Relaxed structures from a DFT study of the fcc Cu(111) / 7 atomic planes of N-terminated rock-salt TaN(111) / fcc Cu(111) junction

They can include metastable forms and reference structures, such as a clean host or a free molecule. Learned potentials proposed many of the starting structures, and made any amorphous part.

The stack (Cu130N36Ta27), relaxed in r2SCAN under constraints:
193
Lattice="9.1866 0 0 -4.5933 7.9558 0 0 0 41" pbc="T T F"
Cu 5.3 0.204 5.541
Cu 2.827 0.816 5.541
Cu 0.353 1.428 5.541
Cu 7.067 2.04 5.541
Cu 4.593 2.652 5.541
Cu 2.12 3.264 5.541
Cu -0.353 3.876 5.541
Cu 6.36 4.488 5.541
Cu 3.887 5.1 5.541
Cu 1.413 5.712 5.541
Cu -1.06 6.324 5.541
Cu -3.533 6.936 5.541
Cu 3.18 7.548 5.541
Cu 1.413 0.408 7.594
Cu 8.127 1.02 7.594
Cu 5.653 1.632 7.594
Cu 3.18 2.244 7.594
Cu 0.707 2.856 7.594
Cu -1.767 3.468 7.594
Cu 4.947 4.08 7.594
Cu 2.473 4.692 7.594
Cu 0 5.304 7.594
Cu -2.473 5.916 7.594
Cu 4.24 6.528 7.594
Cu 1.767 7.14 7.594
Cu -0.707 7.752 7.594
Cu 4.251 1.22 9.601
Cu 1.749 1.83 9.596
Cu 6.082 3.07 9.613
Cu 3.54 3.67 9.604
Cu 1.008 4.34 9.595
Cu -2.148 7.272 9.592
Cu 6.72 0.625 9.684
Cu -0.692 2.459 9.687
Cu -1.416 4.898 9.706
Cu 5.298 5.478 9.661
Cu 2.815 6.124 9.665
Cu 0.324 6.754 9.672
Cu 4.593 7.946 9.665
Cu 2.783 0.676 11.494
Cu 4.758 2.658 11.537
Cu 2.014 3.364 11.499
Cu 5.265 0.233 11.736
Cu 0.374 1.452 11.723
Cu 3.892 5.045 11.689
Cu 1.35 5.765 11.719
Cu -3.56 6.869 11.735
Cu 3.193 7.559 11.733
Cu 7.138 2.034 11.834
Cu -0.37 3.923 11.834
Cu 6.386 4.47 11.841
Cu -1.104 6.307 11.842
Cu 3.172 2.23 13.116
Cu 2.438 4.711 13.633
Cu 1.441 0.393 13.656
Cu 4.176 6.435 13.736
Cu 1.785 7.17 13.718
Cu 5.72 1.545 13.837
Cu 0.8 2.902 13.762
Cu 4.877 3.916 13.775
Cu -0.783 7.853 13.788
Cu 8.285 0.951 13.883
Cu -1.692 3.426 13.935
Cu -2.608 5.86 13.94
Cu -0.036 5.457 13.957
Ta 3.033 2.35 15.445
N 3.05 0.463 15.799
N 1.386 3.282 15.803
N 4.641 3.349 15.815
N -0.016 0.642 15.893
N 6.033 0.646 15.873
N -1.587 3.236 15.894
N -3.116 5.946 15.869
N 0.031 5.927 15.926
N 3.025 5.887 15.903
Ta 3.015 7.705 16.672
Ta 4.624 5.038 16.942
Ta 6.08 2.442 16.956
Ta -0.076 2.459 17.004
Ta 1.467 4.947 16.963
Ta -3.034 7.647 16.987
Ta -0.103 7.646 16.998
Ta -1.555 5.05 17.101
N 7.587 1.408 18.234
N 1.584 6.842 18.246
N 4.483 6.83 18.242
N 4.642 1.445 18.349
N 1.427 1.461 18.29
N 0.133 4.099 18.329
N 5.893 4.051 18.274
N 3.023 4.259 18.348
N -1.552 6.981 18.34
Ta -1.588 3.354 19.36
Ta -3.023 5.858 19.37
Ta -0.051 5.917 19.477
Ta -0.105 0.572 19.632
Ta 2.998 0.822 19.626
Ta 1.653 3.146 19.622
Ta 4.43 3.202 19.607
Ta 6.192 0.526 19.705
Ta 3 6.05 19.71
N -0.104 2.455 20.699
N 1.44 4.986 20.738
N -3.066 7.595 20.717
N -0.1 7.673 20.74
N 6.143 2.485 20.775
N -1.613 5.002 20.792
N 4.669 5.039 20.791
N 2.496 2.084 21.329
N 2.493 7.378 21.362
Ta 7.631 1.415 21.993
Ta 4.497 1.533 21.979
Ta 3.011 4.083 21.982
Ta 4.487 6.867 21.999
Ta 0.012 4.116 22.071
Ta -1.546 6.852 22.079
Ta 6.069 4.156 22.374
N -1.537 3.278 23.123
N -0.082 5.861 23.112
N -3.045 5.959 23.138
N -0.085 0.603 23.203
Ta 1.598 1.537 23.155
N 4.525 3.27 23.198
Ta 1.597 6.873 23.218
N 3.234 0.449 23.349
N 6.07 0.882 23.263
N 3.241 5.796 23.309
N 1.429 3.483 23.374
Cu -1.809 3.355 25.106
Cu 4.801 3.782 25.127
Cu -2.729 5.793 25.123
Cu 8.098 0.883 25.215
Cu 5.644 1.374 25.175
Cu 2.347 4.588 25.207
Cu -0.123 5.335 25.191
Cu 4 6.352 25.19
Cu -0.916 7.682 25.247
Cu 0.666 2.818 25.344
Cu 1.245 0.28 25.51
Cu 3.044 2.078 25.467
Cu 1.653 7.03 25.694
Cu 5.891 2.93 27.192
Cu -1.556 4.754 27.178
Cu 5.171 5.353 27.203
Cu 4.174 1.068 27.34
Cu -0.827 2.345 27.257
Cu 3.433 3.561 27.319
Cu 0.936 4.222 27.308
Cu -2.255 7.161 27.343
Cu 6.626 0.573 27.434
Cu 1.625 1.723 27.427
Cu 2.744 5.93 27.442
Cu 0.141 6.593 27.413
Cu 4.399 7.774 27.352
Cu -0.483 3.757 29.344
Cu 6.232 4.363 29.314
Cu 5.172 0.074 29.413
Cu 2.704 0.676 29.386
Cu 0.199 1.302 29.386
Cu 6.942 1.96 29.396
Cu 4.477 2.525 29.364
Cu 1.999 3.154 29.39
Cu 3.792 4.957 29.408
Cu 1.278 5.585 29.409
Cu -1.215 6.167 29.404
Cu -3.673 6.8 29.372
Cu 3.042 7.421 29.424
Cu 1.279 0.28 31.432
Cu 7.992 0.892 31.432
Cu 5.519 1.504 31.432
Cu 3.045 2.116 31.432
Cu 0.572 2.728 31.432
Cu -1.901 3.34 31.432
Cu 4.812 3.952 31.432
Cu 2.339 4.564 31.432
Cu -0.134 5.176 31.432
Cu -2.608 5.788 31.432
Cu 4.105 6.4 31.432
Cu 1.632 7.012 31.432
Cu -0.841 7.624 31.432
Cu 6.579 0.484 33.486
Cu 4.105 1.096 33.486
Cu 1.632 1.708 33.486
Cu -0.841 2.32 33.486
Cu 5.872 2.932 33.486
Cu 3.399 3.544 33.486
Cu 0.925 4.156 33.486
Cu -1.548 4.768 33.486
Cu 5.165 5.38 33.486
Cu 2.692 5.992 33.486
Cu 0.219 6.604 33.486
Cu -2.254 7.216 33.486
Cu 4.459 7.828 33.486

The stack (Cu130N36Ta27), relaxed in r2SCAN under constraints:
193
Lattice="9.1866 0 0 -4.5933 7.9558 0 0 0 41" pbc="T T F"
Cu 5.3 0.204 6.5
Cu 2.827 0.816 6.5
Cu 0.353 1.428 6.5
Cu 7.067 2.04 6.5
Cu 4.593 2.652 6.5
Cu 2.12 3.264 6.5
Cu -0.353 3.876 6.5
Cu 6.36 4.488 6.5
Cu 3.887 5.1 6.5
Cu 1.413 5.712 6.5
Cu -1.06 6.324 6.5
Cu -3.533 6.936 6.5
Cu 3.18 7.548 6.5
Cu 1.413 0.408 8.553
Cu 8.127 1.02 8.553
Cu 5.653 1.632 8.553
Cu 3.18 2.244 8.553
Cu 0.707 2.856 8.553
Cu -1.767 3.468 8.553
Cu 4.947 4.08 8.553
Cu 2.473 4.692 8.553
Cu 0 5.304 8.553
Cu -2.473 5.916 8.553
Cu 4.24 6.528 8.553
Cu 1.767 7.14 8.553
Cu -0.707 7.752 8.553
Cu 0.05 0.003 10.581
Cu 6.726 0.611 10.57
Cu 4.204 1.267 10.559
Cu 1.762 1.833 10.632
Cu -0.71 2.429 10.629
Cu 6.003 3.062 10.622
Cu 3.514 3.682 10.612
Cu 1.031 4.228 10.563
Cu -1.413 4.888 10.63
Cu 5.302 5.512 10.631
Cu 2.823 6.114 10.57
Cu 0.336 6.727 10.561
Cu -2.108 7.349 10.627
Cu 5.23 0.281 12.484
Cu 1.339 5.601 12.5
Cu 3.3 7.544 12.537
Cu 2.83 0.859 12.724
Cu 0.372 1.41 12.744
Cu 7.069 1.997 12.677
Cu 4.564 2.703 12.674
Cu 2.073 3.261 12.718
Cu -0.407 3.833 12.733
Cu 6.363 4.498 12.705
Cu 3.838 5.113 12.67
Cu -1.045 6.347 12.7
Cu -3.466 6.931 12.732
Cu 1.74 7.119 14.187
Cu 5.602 1.603 14.632
Cu 8.085 0.859 14.73
Cu 4.916 4.144 14.698
Cu 2.359 4.81 14.706
Cu -0.045 5.295 14.74
Cu 4.322 6.488 14.713
Cu -0.617 7.791 14.711
Cu 1.511 0.404 14.79
Cu 3.144 2.393 14.758
Cu 0.596 2.821 14.789
Cu -1.888 3.347 14.773
Cu -2.368 5.87 14.833
N 4.66 0.432 16.563
N 6.436 2.913 16.606
N 1.834 5.312 16.594
N -1.258 5.598 16.626
N 4.846 5.571 16.563
Ta 1.72 7.293 16.616
N 0.259 2.928 16.744
N 3.334 2.902 16.699
N 1.761 0.259 16.754
N 7.983 0.339 16.763
Ta 1.792 2.034 17.577
Ta 4.929 2.103 17.673
Ta 4.866 7.229 17.733
Ta 7.895 2.123 17.79
Ta 3.372 4.743 17.782
Ta 0.208 4.793 17.843
Ta 6.378 4.694 17.881
Ta -1.222 7.258 17.867
N 0.788 6.772 18.468
N 4.668 3.684 19.041
N 0.322 1.2 19.081
N 3.298 1.176 19.079
N 6.392 1.24 19.087
N 1.777 3.745 19.071
N 3.4 6.47 19.101
N -2.825 6.639 19.147
N -1.133 3.728 19.159
Ta 4.92 0.122 20.167
Ta -1.189 5.632 20.236
Ta 1.699 5.686 20.155
Ta 6.32 3.088 20.261
Ta 4.975 5.447 20.261
Ta 7.93 0.273 20.362
Ta 1.749 0.452 20.535
Ta 0.393 2.831 20.549
Ta 3.246 2.877 20.476
N 4.902 1.959 21.487
N 7.835 2.088 21.515
N 3.281 4.77 21.483
N 4.885 7.248 21.535
N -2.702 4.763 21.574
N 0.285 4.796 21.627
N -1.208 7.333 21.613
N 1.686 7.29 21.634
N 1.248 1.723 22.251
Ta 3.278 1.247 22.803
Ta 6.383 1.246 22.84
Ta 1.837 3.719 22.805
Ta 3.349 6.45 22.79
Ta -1.287 3.774 22.857
Ta -2.824 6.471 22.938
Ta 0.305 6.472 23.256
N 7.921 0.277 23.825
N 4.843 5.666 23.945
N 4.936 0.325 23.979
N 6.406 2.93 23.95
N -1.3 5.58 23.977
N 1.88 5.578 23.977
N 2.025 0.115 24.127
N 3.208 2.867 24.057
N 0.181 3.181 24.107
Ta 0.369 1.222 24.202
Ta 4.797 3.824 24.52
Cu 1.558 5.411 26.005
Cu -1.071 5.816 26.018
Cu 0.615 7.86 26.009
Cu 2.672 0.374 26.115
Cu -0.205 3.376 26.122
Cu 2.255 2.89 26.328
Cu 7.099 1.615 26.444
Cu -3.532 6.452 26.426
Cu 3.274 7.226 26.353
Cu 4.641 2.239 26.625
Cu 6.427 4.024 26.583
Cu 0.385 1.031 26.692
Cu 3.927 4.725 26.702
Cu 0.005 4.901 28.124
Cu -0.697 7.348 28.124
Cu 1.754 6.711 28.21
Cu 3.141 1.801 28.431
Cu -2.395 5.524 28.432
Cu 8.117 0.582 28.523
Cu 5.682 1.137 28.452
Cu 0.74 2.518 28.477
Cu -1.675 3.021 28.459
Cu 2.414 4.307 28.451
Cu 4.271 6.181 28.525
Cu -3.107 7.918 28.493
Cu 4.99 3.649 28.6
Cu 0.355 6.318 30.326
Cu 4.246 0.793 30.448
Cu 6.712 0.154 30.49
Cu 1.778 1.431 30.498
Cu -0.681 2.028 30.509
Cu 6.047 2.608 30.506
Cu 3.518 3.259 30.494
Cu 1.045 3.908 30.486
Cu -1.378 4.486 30.453
Cu 5.34 5.112 30.509
Cu 2.823 5.717 30.467
Cu -2.063 6.929 30.48
Cu 4.627 7.554 30.527
Cu 2.842 0.399 32.525
Cu 0.369 1.011 32.525
Cu 7.082 1.623 32.525
Cu 4.609 2.235 32.525
Cu 2.135 2.847 32.525
Cu -0.338 3.459 32.525
Cu 6.375 4.071 32.525
Cu 3.902 4.683 32.525
Cu 1.429 5.295 32.525
Cu -1.044 5.907 32.525
Cu -3.518 6.519 32.525
Cu 3.195 7.131 32.525
Cu 0.722 7.743 32.525
Cu 8.142 0.603 34.579
Cu 5.669 1.215 34.579
Cu 3.195 1.827 34.579
Cu 0.722 2.439 34.579
Cu -1.751 3.051 34.579
Cu 4.962 3.663 34.579
Cu 2.489 4.275 34.579
Cu 0.015 4.887 34.579
Cu -2.458 5.499 34.579
Cu 4.255 6.111 34.579
Cu 1.782 6.723 34.579
Cu -0.691 7.335 34.579
Cu -3.164 7.947 34.579

The stack (Cu126N36Ta27), relaxed in r2SCAN under constraints:
189
Lattice="9.1866 0 0 -4.5933 7.9558 0 0 0 41" pbc="T T F"
Cu 0.118 0.476 6.5
Cu 6.831 1.088 6.5
Cu 4.358 1.7 6.5
Cu 1.884 2.312 6.5
Cu -0.589 2.924 6.5
Cu 6.124 3.536 6.5
Cu 3.651 4.148 6.5
Cu 1.178 4.76 6.5
Cu -1.296 5.372 6.5
Cu 5.418 5.984 6.5
Cu 2.944 6.596 6.5
Cu 0.471 7.208 6.5
Cu -2.002 7.82 6.5
Cu 7.891 0.068 8.553
Cu 5.418 0.68 8.553
Cu 2.944 1.292 8.553
Cu 0.471 1.904 8.553
Cu 7.184 2.516 8.553
Cu 4.711 3.128 8.553
Cu 2.238 3.74 8.553
Cu -0.236 4.352 8.553
Cu -2.709 4.964 8.553
Cu 4.004 5.576 8.553
Cu 1.531 6.188 8.553
Cu -0.942 6.8 8.553
Cu -3.416 7.412 8.553
Cu 3.999 0.262 10.587
Cu 1.527 0.883 10.587
Cu 8.253 1.503 10.608
Cu 5.766 2.083 10.606
Cu 3.281 2.702 10.589
Cu 0.808 3.349 10.591
Cu -1.672 3.947 10.604
Cu 5.044 4.53 10.586
Cu 2.583 5.164 10.607
Cu 0.106 5.788 10.59
Cu -2.365 6.389 10.584
Cu 4.364 6.997 10.588
Cu 1.902 7.609 10.59
Cu 1.808 2.349 12.633
Cu 3.584 4.103 12.649
Cu 5.41 5.904 12.617
Cu 0.529 7.242 12.626
Cu 0.143 0.437 12.652
Cu 6.868 1.061 12.67
Cu 4.3 1.685 12.653
Cu -0.602 2.976 12.67
Cu 6.075 3.499 12.666
Cu 1.161 4.826 12.665
Cu -1.291 5.413 12.651
Cu 2.999 6.564 12.664
Cu -2.011 7.816 12.651
Cu 2.768 1.391 14.604
Cu -0.816 1.509 14.61
Cu 5.697 1.97 14.623
Cu -1.742 4.059 14.622
Cu 4.879 4.531 14.63
Cu -0.776 6.878 14.597
Cu -3.431 7.201 14.598
Cu 0.873 3.499 14.669
Cu 1.976 7.467 14.662
N 1.037 4.227 16.446
N 4.135 4.284 16.364
N 2.567 6.924 16.409
N -0.492 1.613 16.47
N 2.59 1.615 16.473
N 5.645 1.614 16.487
N -1.996 4.241 16.496
N -3.557 6.908 16.463
N -0.48 6.901 16.461
Ta 2.586 5.152 17.404
Ta 5.654 5.14 17.535
Ta 1.059 2.474 17.576
Ta 4.113 2.507 17.584
Ta 7.162 2.481 17.608
Ta -0.475 5.148 17.616
Ta -2.019 7.79 17.561
Ta 1.046 7.791 17.564
Ta 4.108 7.818 17.589
N 4.066 4.384 18.831
N 2.626 1.525 19.035
N 5.595 1.536 19.046
N -0.477 1.724 18.965
N 1.002 4.103 19.04
N -3.588 6.804 19.011
N 2.637 6.788 18.969
N -0.48 7.08 18.96
N -1.983 4.126 19.06
Ta 0.989 5.945 20.029
Ta 7.246 0.643 20.093
Ta 0.98 0.659 20.114
Ta -1.923 5.963 20.078
Ta 2.731 3.352 20.152
Ta 5.468 3.369 20.167
Ta 4.111 5.888 20.371
Ta 4.11 0.682 20.458
Ta -0.482 3.269 20.47
N 2.462 5.064 21.45
N 1.125 7.678 21.427
N 1.15 2.371 21.486
N 7.065 2.374 21.457
N -0.468 5.134 21.487
N 5.759 5.072 21.471
N -2.091 7.689 21.465
N 4.119 7.748 21.484
N 4.099 2.464 21.61
Ta -0.483 1.519 22.887
Ta 2.583 1.515 22.93
Ta 5.642 1.52 22.902
Ta -2 4.174 22.865
Ta 1.041 4.171 22.87
Ta 4.113 4.181 22.926
Ta -3.542 6.824 22.877
Ta -0.476 6.829 22.879
Ta 2.586 6.825 22.858
N 7.185 2.429 24.034
N 2.565 5.08 23.996
N 1.056 7.708 23.99
N 4.111 7.678 23.992
N 1.022 2.421 24.072
N 4.123 2.399 24.132
N -0.489 5.035 24.069
N 5.661 5.06 24.052
N -1.996 7.692 24.072
Cu 0.512 3.707 25.724
Cu -2.021 4.297 25.721
Cu 3.546 0.56 25.792
Cu 1.108 1.357 25.821
Cu 7.787 1.884 25.823
Cu 5.358 2.362 25.794
Cu 3.029 3.048 25.817
Cu 4.787 4.931 25.818
Cu -0.262 6.061 25.793
Cu -2.764 6.818 25.776
Cu 2.325 5.474 25.864
Cu 3.973 7.433 25.879
Cu 1.447 7.874 25.865
Cu 2.173 0.231 27.841
Cu 6.453 1.41 27.849
Cu 1.532 2.706 27.834
Cu -0.942 3.301 27.81
Cu 5.776 3.848 27.821
Cu 0.815 5.121 27.829
Cu -1.701 5.721 27.814
Cu 5.037 6.338 27.846
Cu 0.057 7.534 27.846
Cu -0.267 0.864 27.861
Cu 3.988 2.01 27.851
Cu 3.324 4.486 27.859
Cu 2.572 6.94 27.869
Cu 7.516 0.419 29.911
Cu 5.041 1.023 29.901
Cu 2.563 1.646 29.894
Cu 0.097 2.27 29.895
Cu 6.817 2.864 29.889
Cu 4.345 3.47 29.896
Cu 1.865 4.1 29.897
Cu -0.615 4.71 29.884
Cu 6.099 5.308 29.889
Cu 3.631 5.924 29.91
Cu 1.148 6.539 29.903
Cu -1.333 7.149 29.892
Cu -3.8 7.764 29.903
Cu 6.096 0.008 31.94
Cu 3.623 0.62 31.94
Cu 1.149 1.232 31.94
Cu 7.862 1.844 31.94
Cu 5.389 2.456 31.94
Cu 2.916 3.068 31.94
Cu 0.443 3.68 31.94
Cu -2.031 4.292 31.94
Cu 4.683 4.904 31.94
Cu 2.209 5.516 31.94
Cu -0.264 6.128 31.94
Cu -2.737 6.74 31.94
Cu 3.976 7.352 31.94
Cu 2.209 0.212 33.993
Cu -0.264 0.824 33.993
Cu 6.449 1.436 33.993
Cu 3.976 2.048 33.993
Cu 1.503 2.66 33.993
Cu -0.971 3.272 33.993
Cu 5.743 3.884 33.993
Cu 3.269 4.496 33.993
Cu 0.796 5.108 33.993
Cu -1.677 5.72 33.993
Cu 5.036 6.332 33.993
Cu 2.563 6.944 33.993
Cu 0.089 7.556 33.993

The stack (Cu130N36Ta27), relaxed in r2SCAN under constraints:
193
Lattice="9.1866 0 0 -4.5933 7.9558 0 0 0 41" pbc="T T F"
Cu 4.858 0.01 4.952
Cu 2.385 0.622 4.952
Cu -0.088 1.234 4.952
Cu 6.625 1.846 4.952
Cu 4.152 2.458 4.952
Cu 1.678 3.07 4.952
Cu -0.795 3.682 4.952
Cu 5.918 4.294 4.952
Cu 3.445 4.906 4.952
Cu 0.972 5.518 4.952
Cu -1.502 6.13 4.952
Cu 5.212 6.742 4.952
Cu 2.738 7.354 4.952
Cu 0.972 0.214 7.006
Cu 7.685 0.826 7.006
Cu 5.212 1.438 7.006
Cu 2.738 2.05 7.006
Cu 0.265 2.662 7.006
Cu 6.978 3.274 7.006
Cu 4.505 3.886 7.006
Cu 2.032 4.498 7.006
Cu -0.442 5.11 7.006
Cu -2.915 5.722 7.006
Cu 3.798 6.334 7.006
Cu 1.325 6.946 7.006
Cu -1.148 7.558 7.006
Cu 6.269 0.407 9.04
Cu 1.315 1.637 9.038
Cu 0.616 4.087 9.049
Cu 4.858 5.312 9.039
Cu -0.096 6.535 9.049
Cu 3.801 1.025 9.057
Cu -1.148 2.247 9.054
Cu 5.556 2.867 9.056
Cu 3.085 3.465 9.056
Cu -1.859 4.695 9.05
Cu 2.38 5.923 9.054
Cu -2.568 7.142 9.056
Cu 4.147 7.756 9.064
Cu 4.877 0.002 11.106
Cu 2.365 0.629 11.077
Cu -0.091 1.229 11.121
Cu 6.619 1.827 11.071
Cu 4.145 2.456 11.119
Cu 1.655 3.047 11.098
Cu -0.789 3.683 11.094
Cu 5.904 4.315 11.105
Cu 3.455 4.908 11.074
Cu 0.958 5.525 11.096
Cu -1.511 6.115 11.097
Cu 5.203 6.734 11.121
Cu 2.731 7.353 11.12
Cu 6.951 3.271 13.061
Cu 2.028 4.466 13.059
Cu -1.143 7.572 13.066
Cu 0.975 0.185 13.199
Cu 7.682 0.84 13.196
Cu 5.208 1.426 13.161
Cu 2.721 2.044 13.164
Cu 0.224 2.666 13.217
Cu 4.502 3.886 13.168
Cu -0.451 5.102 13.184
Cu -2.898 5.739 13.226
Cu 3.761 6.318 13.202
Cu 1.32 6.905 13.226
Ta 7.131 2.567 15.495
Ta 2.519 4.982 15.497
Ta -1.858 7.711 15.501
Ta 4.138 7.738 15.483
N 1.138 0.693 16.149
N 7.166 0.716 16.151
N 4.104 5.914 16.184
N 4.212 0.667 16.314
N 2.595 3.227 16.275
N -0.467 3.329 16.305
N 5.599 3.392 16.269
N -1.961 5.96 16.285
N 1.064 5.974 16.271
Ta 4.143 2.421 17.231
Ta -0.439 5.095 17.3
Ta 0.985 2.385 17.442
Ta 5.616 5.231 17.47
Ta 1.197 7.738 17.484
N 5.727 1.58 18.534
N 1.087 4.185 18.534
N -3.501 6.892 18.586
N 2.616 1.624 18.675
N 4.204 4.168 18.695
N -2.01 4.296 18.675
N -0.369 6.809 18.693
N 2.591 6.902 18.742
N -0.366 1.564 18.756
Ta 7.257 0.82 19.835
Ta 1.196 0.492 19.865
Ta 4.187 0.664 19.893
Ta 5.79 3.164 19.88
Ta -0.445 3.403 19.933
Ta 2.561 3.455 19.891
Ta 1.179 5.806 19.923
Ta 4.129 6.016 19.897
Ta -1.99 6.091 19.925
N 1.146 2.403 21.082
N 4.134 2.505 21.097
N 5.748 5.047 21.074
N 1.147 7.698 21.087
N 4.152 7.808 21.116
N 7.198 2.454 21.238
N -0.439 5.151 21.174
N -1.985 7.789 21.241
N 2.601 5.103 21.259
Ta -0.418 1.632 22.356
Ta 4.186 4.309 22.368
Ta -0.447 6.917 22.357
Ta 2.656 1.607 22.513
Ta -1.967 4.244 22.49
Ta 2.623 6.899 22.465
N 4.168 0.715 23.496
N 7.267 0.694 23.489
N 1.113 0.752 23.504
N -0.42 3.354 23.483
N 2.662 3.352 23.518
N 5.69 3.383 23.547
N -1.939 5.99 23.531
N 4.185 6.018 23.487
N 1.118 6.063 23.538
Ta 5.728 1.589 24.232
Ta 1.116 4.27 24.226
Ta -3.467 6.924 24.238
Cu 8.43 0.242 26.539
Cu 3.529 1.455 26.531
Cu 1.039 2.086 26.549
Cu -1.45 2.715 26.543
Cu 5.285 3.311 26.518
Cu 2.777 3.912 26.538
Cu -2.152 5.192 26.512
Cu 4.551 5.781 26.544
Cu 2.05 6.355 26.514
Cu -0.388 6.989 26.56
Cu 5.982 0.891 26.672
Cu 0.333 4.507 26.664
Cu -2.893 7.599 26.663
Cu 4.546 0.449 28.64
Cu 2.095 1.078 28.616
Cu -0.393 1.678 28.589
Cu 3.858 2.905 28.58
Cu -1.114 4.136 28.612
Cu 5.613 4.742 28.579
Cu 3.138 5.346 28.585
Cu 0.669 5.974 28.63
Cu -1.795 6.569 28.632
Cu 2.437 7.78 28.614
Cu 6.335 2.314 28.653
Cu 1.386 3.494 28.66
Cu 4.885 7.19 28.658
Cu 4.201 4.334 30.648
Cu 3.137 0.048 30.675
Cu 0.668 0.671 30.665
Cu 7.386 1.269 30.663
Cu 4.905 1.89 30.661
Cu 2.447 2.495 30.675
Cu -0.048 3.106 30.664
Cu 6.67 3.733 30.673
Cu 1.731 4.947 30.662
Cu -0.744 5.556 30.674
Cu -3.221 6.165 30.66
Cu 3.486 6.773 30.675
Cu 1.022 7.395 30.676
Cu 8.438 0.251 32.712
Cu 5.965 0.863 32.712
Cu 3.492 1.475 32.712
Cu 1.018 2.087 32.712
Cu -1.455 2.699 32.712
Cu 5.258 3.311 32.712
Cu 2.785 3.923 32.712
Cu 0.312 4.535 32.712
Cu -2.162 5.147 32.712
Cu 4.552 5.759 32.712
Cu 2.078 6.371 32.712
Cu -0.395 6.983 32.712
Cu -2.868 7.595 32.712
Cu 4.552 0.455 34.765
Cu 2.078 1.067 34.765
Cu -0.395 1.679 34.765
Cu 6.318 2.291 34.765
Cu 3.845 2.903 34.765
Cu 1.372 3.515 34.765
Cu -1.102 4.127 34.765
Cu 5.612 4.739 34.765
Cu 3.138 5.351 34.765
Cu 0.665 5.963 34.765
Cu -1.808 6.575 34.765
Cu 4.905 7.187 34.765
Cu 2.432 7.799 34.765
